formula; space group; case; theory; WF [eV]
MgRuCoSi(1 1 0); F-43m, no. 216; 10.3 Å thick layer; PBEsol; 4.28
Rh2Zn(0 0 1); I4/mmm, no. 139; 5.5 Å thick layer; r²SCAN; 5.06
CaMnFeGe2(1 0 0); I-4m2, no. 119; 5.8 Å thick layer; PBEsol; 3.87
ScCu4P2; -; (11-20) film, about 8 Å thick (on the ordered crystal's own axes); r²SCAN; 4.28
TaMoSe4; -; neutral Ta-on-Mo antisite in a sheet, 36-atom cell; PBEsol; 5.47
Mg4GaSn; -; (101)-cut slab, ~11 Å slab cut parallel to {111} of the cubic parent structure, with Li occupying the outermost Mg sites; r²SCAN; 3.63
Ca6AuAg(1 0 0); I4/mmm, no. 139; 7.8 Å thick layer; PBEsol; 2.86
FeCo3Ni3(11-20); R3m, no. 160; 4.9 Å thick layer; optPBE-vdW; 4.59
Zr4CN3; P4/mmm; (110) surface, 9.2 Å film; HSEsol; 2.31
Zr3Sn(1 1 1); Pm-3m, no. 221; 10.2 Å thick layer; r²SCAN; 4.15
MgLa3Y2(1 0 1); P4/mmm, no. 123; 10.6 Å thick layer; TASK; 2.63
CaScTiPt2(1 0 0); I-4m2, no. 119; 8.7 Å thick layer; HSE06; 3.35
TaTi2Sn2Se10; C2/m, no. 12; two-dimensional structure, 2-layer-thick film; r2SCAN+D3(BJ)-ATM; 5.50
ordered Zr0.4Ti0.6N(0 1 0); Immm, no. 71; 4.4 Å thick layer; HSE06; 2.44
YCuSb2; P4/nmm; (100) surface, 10.6 Å film; r²SCAN; 4.37
OsAl(1 1 0); Pm-3m, no. 221; 12.7 Å thick layer; HSE06; 4.92